Computed values

Compound, Space group, Theory, Result
trigonal TlCdMoF6, No. 163, r2SCAN+U, "hole effective mass in the ab plane 4.1 m_e; c-axis hole mass mh,c 3.5 m_e"
triclinic Gd3CuO6, No. 2, DFT-r2SCAN, net magnetization 0.00 μ_B/atom
tetragonal La2AuGa, No. 123, DFT-r2SCAN, electron occupation of the 5d subshell per lanthanum atom 2.2; occupied La 5d band center relative to the Fermi level -2.21 eV; electron occupation of the 4f subshell per lanthanum atom 0.2; occupied La 4f band center relative to the Fermi level -1.55 eV; electron occupation of the 5d subshell per gold atom 9.6; occupied Au 5d band center relative to the Fermi level -4.84 eV
triclinic C14H13BN6ORuS, No. 2, r2SCAN+rVV10, mean Bader charge on ruthenium atoms 1.12 e; mean Bader charge on boron atoms 2.20 e; mean Bader charge on carbon atoms 0.21 e; mean Bader charge on oxygen atoms -1.23 e; mean Bader charge on nitrogen atoms -0.93 e; mean Bader charge on hydrogen atoms 0.03 e
KOsOBr4, C2/m, DFT-HSE06, calculated VBM–CBM gap 0.34 eV
LiLa2NbO6, P21/c, DFT-r2SCAN, energy separation ΔE to the next valence band 0.00 eV
rhombohedral CaMgP2Se6, No. 146, r2SCAN+rVV10, electron band mass 0.72 m_e
BaZn(CN2)2, Pbca, DFT-r2SCAN, electron occupation of the 2p subshell per nitrogen atom 4.2; DOS-weighted average of E − E_VBM over occupied N 2p states -3.18 eV